| Formula | Case | Method | Remark | Result |
|---|---|---|---|---|
| atomic F adlayer on Al-terminated Ni2Al3(10-11) | A = 1.21 nm² | optB88-vdW//rev-vdW-DF2 | not checked against measurements; the surface itself rearranges | average formation energy per adsorbate at a coverage of 6.6 nm⁻², relative to gas-phase F2 -4.72 eV; average formation energy per adsorbate at a coverage of 8.3 nm⁻², relative to gas-phase F2 -4.72 eV; average formation energy per adsorbate at a coverage of 10.8 nm⁻², relative to gas-phase F2 -4.69 eV; average formation energy per adsorbate at a coverage of 12.4 nm⁻², relative to gas-phase F2 -4.67 eV; average formation energy per adsorbate at a coverage of 17.4 nm⁻², relative to gas-phase F2 -4.58 eV |
| atomic N adsorbed on the Al/Cu-terminated (001) surface of η2-CuAl (axis setting b < c < a) | A = 1.23 nm² | optB88-vdW//rev-vdW-DF2 | not checked against measurements; the surface itself rearranges; at best metastable in rev-vdW-DF2 | average formation energy per adsorbate at a coverage of 11.4 nm⁻², relative to gas-phase N2 -0.70 eV; average formation energy per adsorbate at a coverage of 12.2 nm⁻², relative to gas-phase N2 -0.54 eV |
| adlayer of acac on Rh(100) | 1.16 nm² cell, acac: acetylacetonate | RPBE//rev-vdW-DF2 | not checked against measurements | E_f/adsorbate (mean) at 0.9 per nm², gas references CH4, H2O and H2 6.23 eV; E_f/adsorbate (mean) at 1.7 per nm², gas references CH4, H2O and H2 6.18 eV; E_f/adsorbate (mean) at 2.6 per nm², gas references CH4, H2O and H2 6.61 eV; E_f/adsorbate (mean) at 3.4 per nm², gas references CH4, H2O and H2 7.31 eV; E_f/adsorbate (mean) at 4.3 per nm², gas references CH4, H2O and H2 7.33 eV |